When an ordered monolayer of the thiol C2H6S (R-SH → RS* + ½ H2, R = ethyl) on Al(111) (clean surface) (4.84 molecules per nm², 1 per cell) is calculated with rev-vdW-DF2 (remark: not checked against measurements), the work function of the surface without the monolayer is 4.29 eV.
We ran r²SCAN+rVV10 on rev-vdW-DF2 geometries on an ordered monolayer of the thiol C11H25NS (R-SH → RS* + ½ H2, R = 11-aminoundecyl) on Ag(111) (clean surface) (5.56 molecules per nm², 2 per cell) (remark: not checked against measurements) and found that its work function of the surface without the monolayer is 4.53 eV.
When an ordered monolayer of the carboxylic acid C7H6O2 (R-COOH → RCOO* + ½ H2, R = phenyl) on Cu(110) (clean surface) (3.19 molecules per nm², 2 per cell) is calculated with r²SCAN+rVV10 on rev-vdW-DF2 geometries (remark: not checked against measurements), the work function of the surface without the monolayer is 4.56 eV.
When an ordered monolayer of the alcohol C12H26O (R-OH → RO* + H*, R = dodecyl, H* on a surface anion) on pristine RuO₂(110) (3.4 molecules per nm², 2 per cell) is calculated with optB88-vdW on rev-vdW-DF2 geometries (remark: not checked against measurements; r2SCAN+rVV10's magnetism here may be an artefact; noisy by about 0.05 eV), the work function of the surface without the monolayer is 5.75 eV.
We ran optB88-vdW on rev-vdW-DF2 geometries on an ordered monolayer of the alcohol C12H26O (R-OH → RO* + ½ H2, R = dodecyl) on bare Pt(111) (5 molecules per nm², 1 per cell) (remark: not checked against measurements; noisy by about 0.05 eV) and found that its work function of the surface without the monolayer is 5.99 eV.